crystal, space group, case, theory, remark, result
TiSi3C4, R3m, -, GGA-PBEsol, -, elastic constant C13 83.54 GPa; elastic constant C33 453.9 GPa; elastic constant C44 33.09 GPa; ν_VRH 0.315
cubic copper(I) nitride, -, +0.75% biaxial strain in the (001) plane, PBEsol+D3(BJ), -, E(ε) − E(0) 1.611 meV per atom; mean biaxial stress (tension positive) 2.499 GPa
Cd1 Se4 Te1 Zn4, No. 160, at 0.5 GPa, LAK, -, calculated Eg 0.56 eV
Ca2 Cd3 Mg1 Sb4, No. 8, -, DFT-LDA, -, direction-averaged hole mass mh (harmonic mean) 0.153 m0; energy relative to the composition-weighted average of CaMg2Sb2 and CaCd2Sb2 in their P-3m1 forms -5.311 meV per atom
RaS2, C2/c, -0.8% biaxial strain in the (001) plane, GGA-PBEsol, without LO-TO splitting, highest phonon wavenumber at q = 0 (without LO–TO splitting) 456 cm-1
H1 Ta1 Te2, No. 160, -, rVV10, -, Voigt–Reuss–Hill shear modulus 25.83 GPa; Young's modulus (Voigt–Reuss–Hill average) 64.76 GPa; elastic constant C11 137.9 GPa; elastic constant C12 40.20 GPa; elastic constant C13 13.75 GPa
Al3 Cu2, No. 164, -1% uniaxial strain along [11-20], HSE, -, mean atomic volume 14.7 Å3/atom
B2 Co1 N2 Ni1 Y2, No. 115, -, PBEsol+DMFT, -, long-time d-shell moment in the paramagnet (maximum over sites) 0.106 Bohr magnetons; max. d-shell μ_inst 1.423 Bohr magnetons; quasi-particle mass in units of the bare band mass 1.158
Rh5Pb3, Cmmm, -, PET-OMat-S (machine-learned potential), -, mean atomic volume 17.7 Å3/atom
Al1 B1 Ga2 N3 P1, No. 6, -, LAK, -, direction-averaged hole mass mh (harmonic mean) 0.449 m0
B2 Ga1 P3, No. 156, +1.6% biaxial strain in the (0001) plane, HSE, -, calculated minimum vertical band gap 1.943 eV; E(ε) − E(0) 6.842 meV per atom; mean biaxial stress (tension positive) 4.655 GPa
Al1 Pd1 Rh1 Zn1, No. 99, on the lattice of RhPdZnGa, GGA-PBEsol, -, electron-phonon resistivity at 300 K 7.7 μΩ cm